Calculated properties

BaTa2O6 (#162), (11-20) surface, 10.7 Å thin film / HSE06 / E_vac − E_CBM: 2.54 eV
GeSi5 (#155), (10-11) surface, 11.1 Å slab, dangling bonds saturated with H / HISS / E_vac − E_CBM: 3.19 eV
BaTeI (#71), (010) surface, 9.7 Å thin film / EV93 / E_vac − E_CBM: 3.04 eV
CsMnInCl6 (#149), (11-20) surface, 6.5 Å thin film / r²SCAN+rVV10 / E_vac − E_CBM: 3.79 eV